Computed values

Q: What does ωB97M-V//ωB97X-D3(BJ) give for Cl⁺ fragment ion production via e⁻ + InClI → InI + Cl⁺ + 2e⁻ in the gas phase (remark: not checked against measurements)?
A: The thermochemical threshold energy at 0 K is 15.03 eV.

Task: estimate the B2GP-PLYP-D3(BJ)//ωB97X-D3(BJ) result for Cl⁻ production by DEA to gas-phase Zr(SiH₃)Cl₃ with Zr(SiH₃)Cl₂ as the neutral fragment (remark: not checked against measurements).
Answer: thermochemical threshold energy at 0 K 1.68 eV

Q: What does B2GP-PLYP-D3(BJ)//ωB97X-D3(BJ) give for the gas-phase ion-pair formation e⁻ + RuCp(SiH3)(CO) → RuCp(SiH3)⁻ + CO⁺ + e⁻ (remark: not checked against measurements; a ground state's spin is unsure; spin-contaminated)?
A: The thermochemical threshold energy at 0 K is 16.22 eV.

Q: What does B2GP-PLYP-D3(BJ)//ωB97X-D3(BJ) give for the gas-phase ion-pair formation e⁻ + TiH2Cl → TiH2⁺ (rearranged) + Cl⁻ + e⁻ (remark: not checked against measurements)?
A: The thermochemical threshold energy at 0 K is 8.02 eV.

Q: What does B2GP-PLYP-D3(BJ)//ωB97X-D3(BJ) give for the gas-phase dissociative ionization e⁻ + Si(OH)(OtBu) → Si(OtBu) + OH⁺ + 2 e⁻ (remark: not checked against measurements)?
A: The thermochemical threshold energy at 0 K is 18.19 eV.

Task: estimate the PBE0-D3(BJ)//ωB97X-D3(BJ) result for the gas-phase electron–PtF₅ collision process yielding the PtF₄⁺ fragment ion, a neutral F atom and 2 free electrons (remark: not checked against measurements).
Answer: thermochemical threshold energy at 0 K 13.74 eV

Task: estimate the r2SCAN-D4//ωB97X-D3(BJ) result for the gas-phase EI fragmentation pathway Co(CO)(NO)(N₂) + e⁻ → [Co(CO)(N₂)]⁺ + NO + 2e⁻ (remark: not checked against measurements).
Answer: thermochemical threshold energy at 0 K 9.48 eV

Q: What does CCSD(T)//ωB97X-D3(BJ) give for H⁺ fragment ion production via e⁻ + SnH₂Br₂ → SnHBr₂ + H⁺ + 2e⁻ in the gas phase (remark: not checked against measurements)?
A: The thermochemical threshold energy at 0 K is 16.62 eV.

Task: estimate the CCSD(T)//ωB97X-D3(BJ) result for dissociative electron ionisation of an isolated CoF molecule (products: Co, F⁺, 2 e⁻) (remark: not checked against measurements; a ground state's spin is unsure).
Answer: thermochemical threshold energy at 0 K 22.15 eV

Task: estimate the r2SCAN-D4//ωB97X-D3(BJ) result for the gas-phase dissociative ionization e⁻ + GeH2(NH2)2 → GeH(NH2)2⁺ + H + 2 e⁻ (remark: not checked against measurements).
Answer: thermochemical threshold energy at 0 K 9.65 eV

Q: What does r2SCAN-D4//ωB97X-D3(BJ) give for the gas-phase dissociative ionization e⁻ + ZnMeEt → ZnEt + CH3⁺ + 2 e⁻ (remark: not checked against measurements)?
A: The thermochemical threshold energy at 0 K is 13.01 eV.

Q: What does PBE0-D3(BJ)//ωB97X-D3(BJ) give for the gas-phase electron–GaCl₂I collision process yielding the GaClI⁺ fragment ion, a neutral Cl atom and 2 free electrons (remark: not checked against measurements)?
A: The thermochemical threshold energy at 0 K is 11.74 eV.